Calculated properties

wurtzite BeO with Mg on 50% of the cation sites, stress-free, one quasi-random Be24Mg24O48 cell, single domain | HSE06 (remark: not checked against measurements) | 33 component of the piezoelectric stress tensor e: 2.21 C m⁻² | 31 component of the piezoelectric stress tensor e: -0.61 C m⁻² | 15 component of the piezoelectric stress tensor e: -0.20 C m⁻² | effective piezoelectric stress coefficient e31,f of a clamped film: -1.94 C m⁻²
TiF3_ads → TiF2_ads + F_ads on silicon-terminated TiSi2(111) with the C54 structure | harmonic transition-state theory on RPBE//rev-vdW-DF2 (remark: the saddle has no imaginary mode on a rigid slab) | log₁₀ of the forward rate constant kf (s⁻¹) at 200 °C: 5.8 | log₁₀ of the forward rate constant kf (s⁻¹) at 300 °C: 7.0 | log₁₀ of the forward rate constant kf (s⁻¹) at 400 °C: 7.8 | 300 °C reverse rate constant per site at unit coverages, log10(k/s⁻¹): 9.4
hydroxylated anatase TiO2(001), with 4.7 terminal OH per nm², surface Ti atom (bonded to 5 O, and to O of the adsorbate; 1.5 Å below the adsorbate-free surface's top heavy atom) beside the adsorbed product of the step O-H* + MoO2Cl2 → O-MoO2Cl* + HCl, coverage 0.78 per nm² | PBEsol ΔSCF on r2SCAN+rVV10 geometries (remark: its lab check passed, but had no case like this; the real surface's full reconstruction is left out; its calibration, in a metal, may not carry over; the product may have lower forms; less sure for a transition metal in a compound) | EB(Ti 2p3/2) (adsorbate-free surface E_vac = 0, calibrated to one experimental line): 462.91 eV
CHCHCHCHC(CH)O(ads) → CHCHCHCHC(C)O(ads) + H(ads) on the Ir(211) surface | optB88-vdW//rev-vdW-DF2 (remark: not checked against measurements) | reaction energy relative to isolated adsorbed species, without coadsorbate interactions: -0.03 eV
Zn/Ta(110) (single adatom) | r2SCAN+rVV10 (remark: this method missed its lab check on metal adatoms) | E_ads (vs. isolated atom, negative = bound): -2.013 eV
SiHBr(ads) → SiH(ads) + Br(ads) on the Mo(321) surface | r2SCAN+rVV10//rev-vdW-DF2 (remark: the same calculation in rev-vdW-DF2 missed its lab check; no saddle, as the path falls straight to the products) | energy barrier of the proposed pathway from the adsorbed reactant: 0.09 eV
the aqueous reaction HF + Hf(OH)3(NH2) → NH3 + HfF(OH)3, undissociated molecules at 1 mol/L in pure water, no explicit solvent | LC-ωPBE-D3(BJ)/SMD//B3LYP-D4 (remark: checked against only a few measurements; the continuum hydrates HF too weakly) | reaction Gibbs energy ΔrG at 25 °C: -136.7 kJ/mol
Al(C2H5)2Cl(a) → Al(C2H5)Cl(a) + C2H5(a), Al3Sc(111), Al/Sc termination | harmonic transition-state theory on RPBE//rev-vdW-DF2 | log₁₀ of the forward rate constant kf (s⁻¹) at 200 °C: 5.8 | log₁₀ of the forward rate constant kf (s⁻¹) at 300 °C: 7.0 | log₁₀ of the forward rate constant kf (s⁻¹) at 400 °C: 7.8 | 300 °C reverse rate constant per site at unit coverages, log10(k/s⁻¹): 6.7 | log10 of the fraction of gas-phase collisions with the surface that lead to reaction at 300 °C: -6.6
CHCCCH(ads) → CHCCC(ads) + H(ads) on the Ru(10-15) surface | optB88-vdW//rev-vdW-DF2 (remark: the same calculation in rev-vdW-DF2 missed its lab check) | activation barrier relative to the adsorbed reactant: 0.86 eV | ETS relative to the gas-phase reactant: -3.78 eV
otherwise H-covered Ge(001)-2×1, band of the antisymmetric Ge-H stretch of GeH3 bonded to Ge (2 modes per cell) at the reacting site before the step GeH3* → GeH* + H2(g) (at the two atoms of one dimer (Ge-GeH3 and Ge-H)), 2.6 nm² cell | PBEsol | intensity-weighted band center in the harmonic approximation: 2084 cm^-1
bare AlN(10-10), F atom (bonded to W; F-W 1.82 Å; one of 2 alike) of intact adsorbed WF6, coverage 1.08 per nm² | r2SCAN ΔSCF on r2SCAN+rVV10 geometries (remark: its lab check passed, but had no case like this; partly dissociated, with a bond stretched by over 18%; at best metastable, as a reacted form is lower; less sure, as electrons probably drifted into a level that the hole pulls down) | EB(F 1s) (adsorbate-free surface E_vac = 0, calibrated to one experimental line): 691.03 eV
InGaZnO4 in the amorphous phase, O atom (bonded to 2 In and 1 Ga at 1.88 to 2.16 Å), melt-quench model no. 5, without defects | r2SCAN (remark: such values missed their lab check; a learned potential made the glass) | ¹⁷O quadrupolar coupling constant C_Q: 4.38 MHz | ηQ: 0.58